* RbBO2 (No. 167): HSE calculated energy gap 5.7 eV
* Zn2SnS4 (No. 121): HSE calculated energy gap 2.8 eV
* Mg2ZnTe3 (No. 36): r²SCAN calculated energy gap 2.7 eV
* Ag4Hg3Sn2Se9 (No. 1): HSE calculated energy gap 1.0 eV